Simulation summary

formula  space group  case  method  result
Ni5Ag3  Fmmm  -  PBEsol  N(E) within ~0.4 eV of E$_F$ 1.467 states/eV per atom; spin polarisation of the electronic states near the Fermi level -47.94 %; largest single-site spin moment (m$_{max}$) 0.510 μB
Ca$_4$LaB$_3$O$_{10}$  Cm  substitutional chlorine impurity at the oxygen site (ClO) (site 2 of 6), 1-in-20 replacement  r2SCAN  total spin moment per cell 1 μB; largest single-site spin moment (m$_{max}$) 0.118 μB
LaCrS$_3$ (001)  Pnma  6.5 Å thick layer  r2SCAN+rVV10  largest single-site spin moment (m$_{max}$) 2.945 μB
La8AuZn2  C2/m  -  r2SCAN  formation energy -0.3 eV per atom